First-principles data

MgBeMn2Al4Mo3O16 (P3m1), temperature: 300, mass of: Mo, mass: 40.0 by Boltzmann equation in r2SCAN, with Mo's mass set to 40 (remark: without scattering by spins) → mean lattice thermal conductivity at 300 K by the Boltzmann equation in r2SCAN, with one element's mass changed 11.94 W/(m K), lattice thermal conductivity in its best direction at 300 K by the Boltzmann equation in r2SCAN, with one element's mass changed 13.19 W/(m K), lattice thermal conductivity in its worst direction at 300 K by the Boltzmann equation in r2SCAN, with one element's mass changed 9.43 W/(m K), ratio of the best direction's lattice thermal conductivity to the worst's at 300 K by the Boltzmann equation in r2SCAN, with one element's mass changed 1.40, mean lattice thermal conductivity with one isotope of each element at 300 K by the Boltzmann equation in r2SCAN, with one element's mass changed 12.00 W/(m K), lattice thermal conductivity along a at 300 K by the Boltzmann equation in r2SCAN, with one element's mass changed 13.19 W/(m K)
Zr₃N₄ (#227), temperature: 300, mass of: N, mass: 1.0 by Boltzmann equation in r2SCAN, with N's mass set to 1 → mean lattice thermal conductivity at 300 K by the Boltzmann equation in r2SCAN, with one element's mass changed 15.08 W/(m K), lattice thermal conductivity in its best direction at 300 K by the Boltzmann equation in r2SCAN, with one element's mass changed 15.08 W/(m K), lattice thermal conductivity in its worst direction at 300 K by the Boltzmann equation in r2SCAN, with one element's mass changed 15.08 W/(m K), ratio of the best direction's lattice thermal conductivity to the worst's at 300 K by the Boltzmann equation in r2SCAN, with one element's mass changed 1.00, mean lattice thermal conductivity with one isotope of each element at 300 K by the Boltzmann equation in r2SCAN, with one element's mass changed 15.60 W/(m K), mean width of the phonons, as a share of their frequency, at 300 K by the Boltzmann equation in r2SCAN, with one element's mass changed 0.96 %